Simulation summary

When tetragonal LaNbS4 (space group I41/a) is calculated with PBEsol, the ΔHf is -1.3 eV atom⁻¹. We ran PET-OMAD-S (machine-learned potential) on Hf2TiIr9 (space group P-3m1) and found that its ΔHf is -0.8 eV atom⁻¹. We ran LDA on TiNbWAl (space group P4mm) (remark: doubtful: it includes the strain energy of another functional's geometry) and found that its ΔHf is -0.2 eV atom⁻¹. We ran LDA on tetragonal ordered Ge0.75Sn0.25Se0.25Te0.75 (space group P4/mmm) (remark: doubtful: it includes the strain energy of another functional's geometry) and found that its ΔHf is -0.1 eV atom⁻¹. We ran PBEsol on rhombohedral CdRuF6 (space group R-3) and found that its ΔHf is -1.9 eV atom⁻¹. We ran BEEF-vdW on hexagonal PbCdSSe (space group P63mc) and found that its ΔHf is -0.5 eV atom⁻¹. When orthorhombic Sr3MgO4 (space group Cmmm) is calculated with PBEsol, the ΔHf is -2.6 eV atom⁻¹. When tetragonal CGe2Pb4Si (space group I-42m) is calculated with PBEsol, the ΔHf is 0.7 eV atom⁻¹. We ran PET-OMat-S (machine-learned potential) on orthorhombic Ca2RuNi2 (space group Immm) and found that its ΔHf is -0.1 eV atom⁻¹. When NaLiSe (space group P4/nmm) is calculated with LDA, the ΔHf is -1.2 eV atom⁻¹. We ran PBEsol on tetragonal Ti3Pd (space group I4/mmm) and found that its ΔHf is -0.2 eV atom⁻¹. When rhombohedral ordered Cd0.8Mg0.2Te (space group R3m) is calculated with r²SCAN, the ΔHf is -0.7 eV atom⁻¹.